the reaction cyclo[C(CC)CHCHCHCH]* → CHCHCHCHCCC* on Mo(110) precovered with 10.7 O per nm², 1.12 nm² cell by rev-vdW-DF2 (remark: this method missed its lab check on clean surfaces' barriers; the layer rearranges into a higher form than its reference, and a lower one may exist; the layer has a lower arrangement that the search missed; the barrier may be far too high, as the path may not begin at the reactant's lowest pose) → reaction barrier measured from the adsorbed reactant 1.41 eV, reverse activation barrier from the adsorbed product 0.87 eV
diffusive transport of carbon in the bulk of rhodium by RPBE+D4 (remark: the same calculation in r2SCAN missed its lab check) → relative energy of substitutional C, referenced to the most stable C state there 2.13 eV, E(C_i) − E(most stable C state there) 0.00 eV
amorphous 1:3:6 indium-gallium-zinc oxide, Zn atom (bonded to 4 O; 3.47 Å from the defect) at an O vacancy holding one H (charge -1; as H on metal; the missing O was bonded to 2 Ga and 2 Zn; nearest metals Zn at 1.8 Å, Zn at 2.2 Å, Ga at 2.7 Å, Ga at 3.1 Å and Ga at 3.4 Å) by r²SCAN (remark: such values missed their lab check; a learned potential made the glass; it may ionize in a larger cell; metals trap two of the electrons, and in HSE06 such forms are almost never as stable as charge +1) → ⁶⁷Zn quadrupole coupling C_Q (eQV_zz/h) -19.3 MHz, EFG tensor asymmetry 0.46
amorphous GeSe, reaction Ge-Se + CH3OH → Ge-OCH3 + H-Se of one molecule with one Ge-Se bond, at one 2.42 Å bond picked as typical, with the attacked Ge bonded to 3 Se and 1 Ge, and the leaving Se to 2 Ge at an angle of 93° to the bond by r2SCAN+rVV10 (remark: a learned potential made the glass) → ZPE correction to the energy of the unreacted molecule next to the bond (relative to the free gas and bare glass) 0.06 eV
short-circuited TaN(111)/ZrO2(100)/TaN(111) heterostructure with Ta-terminated TaN and with ZrO2 in the tetragonal P42/nmc phase, 8 cation planes thick, clamped to the polar phase's lattice, pseudocubic indices, fourfold axis in the plane along the polar phase's long axis, rock-salt TaN strained to fit the film, abrupt single-domain model, planes counted from an interface, mean of both sides by r2SCAN+rVV10 (remark: not checked against measurements; an electrode reconstructed) → average cation Bader charge in cation layer 1 2.21 e, average cation Bader charge in cation layer 2 2.67 e, average cation Bader charge in cation layer 3 2.68 e, average cation Bader charge in cation layer 4 2.68 e
α-cristobalite SiO2(101) surface with 4.9 single silanol groups per nm², band of the Hf-O stretch of O bonded to Al and Hf (mixed with the Al-O stretch of O bonded to Al and Hf; one mode per cell) at the reacting site after the step Al-O-H* + HfCl4 → Al-O-HfCl3* + HCl (earlier: AlMe3 monomer binds at O-H and loses Me as CH4, then H2O replaces the grafted group's Me with OH, releasing CH4 (twice)), cell area 1.6 nm² by GGA-PBEsol (remark: not checked against measurements; the product may have lower forms) → out-of-plane IR intensity per cell 61 km/mol
amorphous 3:2:1 indium-gallium-zinc oxide, O atom (bonded to 2 In and 1 Ga; 3.81 Å from the defect) at an O vacancy holding one H (charge -1; as H on metal; the missing O was bonded to 2 In, 1 Ga and 1 Zn; nearest metals Ga at 2.1 Å, In at 2.1 Å, Zn at 2.5 Å, In at 2.5 Å and In at 3.6 Å) by HSE06 on r2SCAN geometries (remark: such values missed their lab check; a learned potential made the glass; metals trap two of the electrons, and in HSE06 such forms are almost never as stable as charge +1; includes a lasting rearrangement of the glass) → ¹⁷O quadrupolar coupling constant C_Q 5.77 MHz
otherwise clean GaN(10-10) surface, reaction CH3* + H* → CH4(g) (recombinative desorption) at two top atoms that face each other across a trough (Ga-CH3 and N-H), 1.32 nm² surface cell by ωB97M-V//r2SCAN+rVV10 (remark: not checked against measurements) → E_rxn to fully separated products 1.18 eV, reaction energy to the adsorbed products, before desorption 0.90 eV, energy needed to release the adsorbed product into the gas phase 0.28 eV
amorphous 1:4:1 indium-gallium-zinc oxide, O atom (neighbours Ga at 1.85 Å (which has 5 O), Ga at 1.93 Å (5 O), In at 2.11 Å (5 O)), pristine, quenched model 7, 1 eV broadening, energies calibrated against the measured ZnO peak by LAK with a full core hole on r2SCAN geometries (remark: not checked against measurements; a learned potential made the glass) → maximum cross-section σ_max of the 1st of 2 O K-edge absorption peaks 1.13 Mb, σ_abs at O K-edge peak 2 of 2 0.93 Mb
monoclinic ZrO2, chlorine-gallium pair (Cl_O–Ga_Zr), charge +1, spin 1/2, on the O site with 3 Zr at a mean 2.09 Å, about C1 symmetry, nucleus: Ga with 4 O at 1.89 to 2.07 Å and 1 Cl at 2.34 Å, part of the defect, 2.57 Å from the atom with the most spin by DD-PBE0 on HSE06 geometries (remark: this charge is never the stable one) → nuclear quadrupole coupling constant (NQCC) of gallium-69 -15.5 MHz, spin density integrated over the atom's Voronoi cell 0.000 electrons
4H-SiC (P6_3mc, #186), phosphorus-hydrogen pair (P_C–H_i), quasi-cubic (k) C site, total magnetic moment 1 μB for q = +1 and 0 μB for q = 0, metastable configuration for q = +1 by r²SCAN (remark: one charge is never the lowest (negative U); such barriers missed their lab check, and real ones can be far lower) → electron capture barrier E_b (classical, CCD, initial charge state q = +1) 1.42 eV, E_b,p (classical, CC diagram, q = 0 before capture) 0.06 eV, Marcus hole-capture barrier, q = 0 0.07 eV
gaseous Ti(O)H, name: hydridooxotitanium by binary-encounter-Bethe (BEB) theory on Hartree-Fock orbitals with an ωB97M-V threshold (remark: not checked against measurements; its ionization threshold is unsure) → ionization rate constant K_iz for Maxwellian electrons at T_e = 2 eV 2.6e-16 m³/s, ionization rate constant K_iz for Maxwellian electrons at T_e = 3 eV 1.9e-15 m³/s, ionization rate constant K_iz for Maxwellian electrons at T_e = 5 eV 1.1e-14 m³/s, ionization rate constant K_iz for Maxwellian electrons at T_e = 10 eV 4.9e-14 m³/s
Cl/Ge(001)-(2×1), reaction Si2H6(g) + Cl* → SiH3* + SiH3Cl(g) (exchange with a surface group; the two bonds swap partners) at a surface Sn atom next to Ge, 2.56 nm² surface cell by r2SCAN+rVV10 → d(Si–Sn) at the TS (bond formed) 2.87 Å, d(Si–Cl) at the TS (bond formed) 2.35 Å, TS bond length of the Si–Si bond that is cleaved 2.52 Å, TS bond length of the Sn–Cl bond that is cleaved 3.61 Å, lower bound on ν_imag at the transition state 231 1/cm
elementary step CH3CCCCH2* → CH3CC* + CH2C* on RhAl(110) (Al/Rh termination) precovered with 4.9 AlCl per nm², surface cell area 1.01 nm² by rev-vdW-DF2 (remark: this method missed its lab check on clean surfaces' barriers) → activation barrier for the back reaction starting from separately adsorbed products 1.12 eV, ΔΔE_TS (covered − clean, each vs. gas phase) 0.73 eV
anatase TiO2 (I41/amd) with Cl at 1.56% of the O positions and a dopant density of 9.1 × 10²⁰ /cm³, periodic array of neutral dopants, undoped r2SCAN lattice, site symmetry m, no SOC by TASK on r2SCAN geometries (remark: the same calculation in HSE06 missed its lab check; another form is close in energy, and other methods may prefer it) → optical effective mass for E ∥ c (pure host, rigid bands, equal electron count) 6.26 m_e, m_opt,⊥c (undoped host, RBA, matched electron concentration) 0.638 m_e
hexagonal La2O3 (P-3m1, #164), silicon-silicon pair (Si_La–Si_La), lowest-energy structure taken separately for each charge by DD-r2SCAN (remark: not checked against measurements) → defect relaxation volume for q = 0 -7.5 Å3, slope of the defect formation energy versus biaxial strain in the (001) plane (tensile positive) for charge state 0 328 meV/%, strain derivative of the defect formation energy for uniaxial stress along [100] (tensile strain positive), charge state 0, minimum over defect orientations 21 meV/%, rate of change of the formation energy with uniaxial-stress tensile strain along [100], q = 0, highest value over orientations 94 meV/%